DFT results

NaScTiPbO6 (R3)
functional: r²SCAN+rVV10
volume: 12.0 Å³ per atom

Sr2H4SeS3 (Cm, No. 8), -1% [001] uniaxial strain
functional: DFT (LDA)
volume: 20.3 Å³ per atom

CaSrGaSi (Amm2, No. 38)
functional: optB86b-vdW
volume: 26.8 Å³ per atom

Pt5S3Se5Te2 (P3m1), at 4 GPa
functional: optB88-vdW
volume: 20.4 Å³ per atom

Ba2TiGeO6 (Fm-3m, No. 225)
functional: PET-OMat-S (machine-learned potential)
volume: 12.8 Å³ per atom

YGaH6 (R-3m, No. 166)
functional: DFT (LDA)
volume: 8.0 Å³ per atom

zinc-blende SiGe
functional: WC
volume: 21.4 Å³ per atom

BaMg3O4 (Cmmm, No. 65)
functional: vdW-DF-cx
volume: 12.7 Å³ per atom

CrNi2 (P6_3/mmc, No. 194)
functional: DFT (LDA)
volume: 10.3 Å³ per atom

Ba2CaS3 (P-3m1, No. 164)
functional: DFT-r2SCAN
volume: 29.6 Å³ per atom

HfCuSn (P-6m2, No. 187)
functional: DFT-r2SCAN
volume: 18.4 Å³ per atom

Ti2PtNiGe2 (R3m)
functional: SevenNet-l3i5 (machine-learned potential)
volume: 16.4 Å³ per atom